Calculated properties

amorphous HfO2 with 6.7 F atoms/nm², Mo atom (bonded to 6 C) of intact adsorbed Mo(CO)6, coverage 0.84 per nm²; r²SCAN on r²SCAN+rVV10 geometries (remark: one small patch, and a learned potential made the glass; the surface is metastable, as it has a lower form); Bader charge of Mo (ground state) 1.41 e; Bader charge of Mo (with the core hole, counting its charge) 1.13 e; adsorbate's gain of Bader electrons with the core hole (which overstates the charge transfer) 0.06
2H-MoS2, defect pair of a sulfur vacancy defect and titanium on the molybdenum site, 2H polytype, at the measured lattice, charge -2, atom: Mo with 5 S at 2.37 to 2.40 Å, 2.4 Å from the defect; r2SCAN (remark: the vacancy's electrons may be shared out unevenly); Bader charge of Mo (ground state) 1.00 e; change in the Bader charge of Mo (from the perfect crystal) -0.24 e